| Compound | Symmetry | Case | Functional | Remark | Fermi contact term for ⁶⁹Ga [MHz] | Axial hyperfine coupling constant b of ⁶⁹Ga (with A∥ = a + 2b) [MHz] |
|---|---|---|---|---|---|---|
| β-Ga2O3 | - | Li–F defect pair (Li(Ga)–F(O)), charge 0, spin 1/2, on the Ga site with 4 O at a mean 1.84 Å and the O site with 3 Ga at a mean 1.91 Å, about C1 symmetry, nucleus: Ga with 4 O at 1.83 to 1.86 Å, 3.33 Å from the atom with the most spin | DD-PBE0 on HSE06 geometries | the isotropic part lacks core polarization | -13.8 | 0.49 |
| GaN | - | substitutional Ag on the Ga site, charge 0, spin 1, about Cs symmetry, nucleus: Ga with 4 N at 1.94 to 1.95 Å, 1.94 Å from the atom with the most spin, mean of 2 alike, the lower in axial coupling's size of 2 such | DD-PBE0 on HSE06 geometries | the isotropic part lacks core polarization | -29.0 | -0.50 |
| AlN | - | Y–Ga defect pair (Y(Al)–Ga(Al)), charge +1, spin 1/2, about C1 symmetry, nucleus: Ga with 4 N at 1.90 to 1.97 Å, part of the defect, 1.97 Å from the atom with the most spin | DD-PBE0 on HSE06 geometries | the isotropic part lacks core polarization | -94.2 | 2.73 |
| zinc-blende GaAs | F-43m | S on As's site next to interstitial H, charge +1, spin 1/2, about C3v symmetry, nucleus: Ga with 1 H at 1.76 Å and 3 As at 2.42 Å, 3.36 Å from the atom with the most spin | DD-PBE0 on HSE06 geometries | this charge is never the stable one; the isotropic part lacks core polarization | 399 | 83.7 |
| monoclinic ZnGaInO4 | #10 | vacancy–Zn defect pair (Vac(O)–Zn(Ga)), Ga and Zn ordered in rows, charge 0, spin 1/2, on the O site with 2 Ga and 2 Zn at a mean 1.99 Å, about Cs symmetry, nucleus: Ga with 5 O at 1.86 to 2.17 Å, 3.35 Å from the atom with the most spin, mean of 2 alike | DD-PBE0 on HSE06 geometries | this charge is never the stable one; the isotropic part lacks core polarization | 29.7 | 0.83 |
| Si | - | Mn–Ga defect pair (Mn(i)–Ga(Si)), charge 0, spin 2, about Cs symmetry, nucleus: Ga with 4 Si at 2.34 to 2.47 Å and 1 Mn at 2.49 Å, part of the defect, 2.49 Å from the atom with the most spin | r2SCAN on HSE06 geometries | the isotropic part lacks core polarization; in a test radical the isotropic part was over 25% off the all-electron value | -16.6 | -3.78 |
| zinc-blende GaP | F-43m | Pt on Ga's site, charge +1, spin 1, about Cs symmetry, nucleus: Ga with 4 P at 2.35 to 2.38 Å, 3.86 Å from the atom with the most spin, mean of 2 alike | PBEsol on HSE06 geometries | the ground state is unsure; rough, as it's sensitive to the k-mesh; the isotropic part lacks core polarization | 38.0 | 3.53 |